Simulation summary

According to r2SCAN meta-GGA, 4H-SiC (space group P6₃mc) in which Te replaces 2.78% of the Si atoms (1.3×10²¹ cm⁻³) (charge-neutral periodic doping, quasicubic site bonded to 4 carbon atoms, cell fixed to the undoped r2SCAN lattice, dopant site symmetry m, no spin-orbit interaction) (remark: not checked against measurements; another form is close in energy, and other methods may prefer it) has a theoretical mean energy of the Te p level in the gap (above the valence band edge) of 1.91 eV, a theoretical bottom of the Te p level in the gap (above the valence band edge) of 1.72 eV, a theoretical top of the Te p level in the gap (above the valence band edge) of 2.13 eV, a degree of filling of the tellurium p level in the forbidden gap of 100 % and a share on Te of the Te p level in the gap of 32 %.

At the HSE06 on r2SCAN geometries level, GaN:Te (P63mc, [Te] = 1.2×10²¹ cm⁻³, 2.78% of N sites) (periodically repeated neutral dopants, lattice constants fixed at the undoped r2SCAN values, no SOC) (remark: not checked against measurements; the valence band edge is ill-defined) shows a theoretical mean energy of the Te p level in the gap (above the valence band edge) of 0.23 eV, a theoretical bottom of the Te p level in the gap (above the valence band edge) of 0.16 eV, a theoretical top of the Te p level in the gap (above the valence band edge) of 0.35 eV, a degree of filling of the tellurium p level in the forbidden gap of 100 % and a share on Te of the Te p level in the gap of 29 %.